Within r²SCAN+rVV10, the band of the rock of CH3 bonded to N (mixed with the antisymmetric N-C stretch of CH3 bonded to N; the 3rd highest in wavenumber of 3 such; 2 modes per cell) at the reacting site after the step Hf-O-H* + Hf(NMe2)4 → Hf-O-Hf(NMe2)3* + HNMe2 (earlier: HfCl4 binds at O-H and loses Cl as HCl, then H2O replaces the grafted group's Cl with OH, releasing HCl (three times)) on hydroxylated (101) face of α-cristobalite SiO$_2$ with 4.9 OH nm⁻² present as single silanols (1.6 nm² cell) (remark: such values missed their lab check in r2SCAN+rVV10; the product may have lower forms) is found to have a harmonic wavenumber of the band's lowest mode of 1068 cm-1 and a harmonic wavenumber of the band's highest mode of 1075 cm-1.